| Crystal | System | Theory | Remark | Gain of s electrons in the atom's sphere (relative to the same atom without the defect) |
|---|---|---|---|---|
| low-density amorphous InGaZnO4 (5.53 g/cm³) | Zn atom (with a share of the trapped electrons; neighbours O at 1.97, 2.17 and 2.19 Å; nearest metal Zn at 2.43 Å; 3.58 Å from the defect) at interstitial H (charge -1; as a hydroxyl; nearest metals Zn at 2.6 Å, In at 2.8 Å, Ga at 2.9 Å, Ga at 2.9 Å and In at 3.1 Å) | DFT-r2SCAN | a learned potential made the glass; it may ionize in a larger cell; metals trap two of the electrons, and in HSE06 such forms are almost never as stable as charge +1 | 0.11 |